Computed values

Crystal & Space group & Theory & Remark & Formation energy [eV per atom] & experiment \\
\hline
ordered P2Se0.5S0.5 & P-1 & vdW-DF3-opt2 & - & -0.06 & - \\
Cu4O3 & I41/amd & GGA-PBEsol & doubtful & -0.50 & - \\
RuPt7 & Fm-3m & PET-OMAD-S (machine-learned potential) & - & 0.03 & - \\
ordered Mg0.5Cd0.5SnSb2 & I-4 & rSCAN & doubtful: it includes the strain energy of another functional's geometry & -0.15 & - \\
Mn3Ge & Fm-3m & HSE & - & 0.17 & - \\
HfAu4Zn & Cmmm & PET-MAD-S 1.6 (machine-learned potential) & - & -0.41 & - \\
InBiSe2 & R3m & GGA-PBEsol & - & -0.34 & - \\
BiAlS3 & P21/m & r²SCAN & - & -0.80 & - \\
Ag3AlIn2Te6 & C2 & DFT-LDA & - & -0.22 & - \\
AlPSiS & P3m1 & rev-vdW-DF2 & - & -0.58 & - \\
MnNi3Ga2 & P-3m1 & r²SCAN+rVV10 & - & -0.39 & - \\
Cs2Cd2SPo2 & C2/m & DFT-LDA & - & -0.75 & - \\
Li5Pd & P-62m & DFT-LDA & - & -0.18 & - \\
ZrCuIn & F-43m & HSE & - & -0.28 & - \\
Ta2Mo3 & Fmmm & HSE & - & -0.06 & - \\
ordered CdSe0.8Te0.2 & I4/m & r²SCAN & - & -0.59 & - \\
ordered Hg0.25Mg0.75Se0.25Te0.75 & P3m1 & r²SCAN & - & -0.92 & - \\
ScAlTe3 & P21/m & HSE & - & -0.94 & - \\
Ti6PdCd & Pm-3 & r²SCAN & - & -0.16 & - \\
B2NP & I-42d & AM05 & - & -0.60 & - \\
CsPbSb & P63mc & PET-MAD-S 1.6+D3(BJ) (machine-learned potential) & - & -0.48 & - \\
MgSiO3 post-perovskite & Cmcm & HSE06+D3(BJ) & doubtful: it includes the strain energy of another functional's geometry & -2.87 & MgSiO3 (enstatite, Pbca): formation enthalpy = -1549 kJ/mol (298 K) \\
LuScTa2O8 & P2 & GGA-PBEsol & - & -3.29 & - \\
PbLa2SnO6 & R3 & r²SCAN+rVV10 & - & -2.65 & - \\